{"compound": "TaNiCu4", "space_group": "F-43m", "system": "on the lattice of TaPtCu4", "method": "MS1", "average DOS within approximately ±0.2 eV of the Fermi level [states/eV per atom]": 0.622}
{"compound": "MnP-type platinum monogermanide", "space_group": "Pnma, #62", "system": "(001) biaxial strain, ε = +3%", "method": "DFT-PBEsol", "average DOS within approximately ±0.2 eV of the Fermi level [states/eV per atom]": 0.246, "total energy per atom referenced to zero strain [meV atom⁻¹]": 19.98, "mean in-plane stress σ∥ (positive = tensile) [GPa]": 6.363}
{"compound": "ZrPt2SSe5", "space_group": "P3m1, #156", "system": "under uniaxial strain of +0.75% in the [0001] direction", "method": "DFT (r2SCAN)", "average DOS within approximately ±0.2 eV of the Fermi level [states/eV per atom]": 0.096}
{"compound": "CoAl4", "space_group": "I4/mmm", "method": "hybrid DFT (HSE06)", "average DOS within approximately ±0.2 eV of the Fermi level [states/eV per atom]": 0.316}
{"compound": "titanium monoselenide (TiSe)", "space_group": "P63/mmc, #194", "method": "DFT (r2SCAN)", "average DOS within approximately ±0.2 eV of the Fermi level [states/eV per atom]": 0.647, "average electron speed at the Fermi level [10⁵ m/s]": 2.493}
{"compound": "RuNiMgGa", "space_group": "F-43m, #216", "system": "cell parameters taken from RuNiZnGa", "method": "DFT (r2SCAN)", "average DOS within approximately ±0.2 eV of the Fermi level [states/eV per atom]": 0.352, "average electron speed at the Fermi level [10⁵ m/s]": 6.235, "largest single-site spin moment (m_max) [Bohr magnetons]": 0.000, "unscreened plasma energy averaged over polarisation directions [eV]": 5.546, "⟨ρλ⟩ (orientational average) [10⁻¹⁶ Ω m²]": 10.75}
{"compound": "FePtNi", "space_group": "I4mm, #107", "system": "(110) biaxial strain, ε = +0.8%", "method": "DFT (r2SCAN)", "average DOS within approximately ±0.2 eV of the Fermi level [states/eV per atom]": 0.701, "average electron speed at the Fermi level [10⁵ m/s]": 4.557, "DOS spin polarization near EF [%]": -55.29, "largest single-site spin moment (m_max) [Bohr magnetons]": 3.217, "total energy per atom referenced to zero strain [meV atom⁻¹]": 1.177, "mean in-plane stress σ∥ (positive = tensile) [GPa]": 1.833}
{"compound": "GaAlAsBi", "space_group": "P3m1, #156", "system": "cell parameters taken from GaAlAsSb", "method": "TPSS", "average DOS within approximately ±0.2 eV of the Fermi level [states/eV per atom]": 0.035}
{"compound": "Ag2ZrP2", "space_group": "P-3m1, #164", "method": "WC", "average DOS within approximately ±0.2 eV of the Fermi level [states/eV per atom]": 0.126}
{"compound": "NbW2TiC4", "space_group": "Cmm2", "method": "hybrid DFT (HSE06)", "average DOS within approximately ±0.2 eV of the Fermi level [states/eV per atom]": 0.383}
{"compound": "Ti3GaC", "space_group": "Cmcm", "system": "-0.8% uniaxial strain along [001]", "method": "DFT (r2SCAN)", "average DOS within approximately ±0.2 eV of the Fermi level [states/eV per atom]": 0.616, "total energy per atom referenced to zero strain [meV atom⁻¹]": 0.850, "σ (uniaxial, tension positive) [GPa]": -2.474}
{"compound": "infinite-layer CaCuO2", "system": "(100) biaxial strain, ε = +1%", "method": "SOGGA", "average DOS within approximately ±0.2 eV of the Fermi level [states/eV per atom]": 0.176, "average electron speed at the Fermi level [10⁵ m/s]": 6.677, "total energy per atom referenced to zero strain [meV atom⁻¹]": 1.431, "mean in-plane stress σ∥ (positive = tensile) [GPa]": 2.291}
{"compound": "CaPdAgSi2", "space_group": "I-4m2, #119", "method": "MS2", "average DOS within approximately ±0.2 eV of the Fermi level [states/eV per atom]": 0.437}
{"compound": "CuPb2P3", "space_group": "Imm2", "method": "AM05", "average DOS within approximately ±0.2 eV of the Fermi level [states/eV per atom]": 0.170}
{"compound": "Ta7Cr", "space_group": "Cmmm, #65", "method": "optB88-vdW", "average DOS within approximately ±0.2 eV of the Fermi level [states/eV per atom]": 1.318}
{"compound": "Sc3PdGa3Ge2", "space_group": "P-62m", "method": "DFT (LDA)", "average DOS within approximately ±0.2 eV of the Fermi level [states/eV per atom]": 0.454}
{"compound": "Pb4CGe3", "space_group": "P-4m2, #115", "system": "(001) biaxial strain, ε = +3%", "method": "DFT (r2SCAN)", "average DOS within approximately ±0.2 eV of the Fermi level [states/eV per atom]": 0.243, "total energy per atom referenced to zero strain [meV atom⁻¹]": 9.882, "mean in-plane stress σ∥ (positive = tensile) [GPa]": 1.809}
{"compound": "Si3C", "space_group": "Imm2", "system": "on the lattice of Ge3C", "method": "mBEEF", "average DOS within approximately ±0.2 eV of the Fermi level [states/eV per atom]": 0.051}
{"compound": "TaCuGaAl", "space_group": "Pmmm, #47", "method": "SCAN", "average DOS within approximately ±0.2 eV of the Fermi level [states/eV per atom]": 0.232, "average electron speed at the Fermi level [10⁵ m/s]": 7.026}
{"compound": "AgSn", "space_group": "I41/amd, #141", "method": "r²SCAN-L", "average DOS within approximately ±0.2 eV of the Fermi level [states/eV per atom]": 0.367, "average electron speed at the Fermi level [10⁵ m/s]": 9.814}
{"compound": "ordered Ta1.5Nb0.5W", "space_group": "P4/mmm, #123", "method": "DFT-PBEsol", "average DOS within approximately ±0.2 eV of the Fermi level [states/eV per atom]": 0.945, "unscreened plasma energy averaged over polarisation directions [eV]": 7.261, "in-plane Drude plasma frequency [eV]": 7.764, "c-axis unscreened plasma energy [eV]": 6.134, "⟨ρλ⟩ (orientational average) [10⁻¹⁶ Ω m²]": 5.956, "resistivity–mean free path product in the basal plane [10⁻¹⁶ Ω m²]": 5.181}
{"compound": "Ti3PtN", "space_group": "Pm-3m, #221", "system": "cell parameters taken from Cr3PtN", "method": "OFR2", "average DOS within approximately ±0.2 eV of the Fermi level [states/eV per atom]": 0.590}
{"compound": "ZrMoS4", "space_group": "Pm, #6", "system": "(001) biaxial strain, ε = +3%", "method": "HSE06+D3(BJ)", "average DOS within approximately ±0.2 eV of the Fermi level [states/eV per atom]": 0.222, "total energy per atom referenced to zero strain [meV atom⁻¹]": 23.54, "mean in-plane stress σ∥ (positive = tensile) [GPa]": 6.563}
{"compound": "β-nickel monoaluminide", "system": "under uniaxial strain of +2% in the [110] direction", "method": "mBEEF", "average DOS within approximately ±0.2 eV of the Fermi level [states/eV per atom]": 0.399, "average electron speed at the Fermi level [10⁵ m/s]": 7.293, "total energy per atom referenced to zero strain [meV atom⁻¹]": 4.353, "σ (uniaxial, tension positive) [GPa]": 5.770}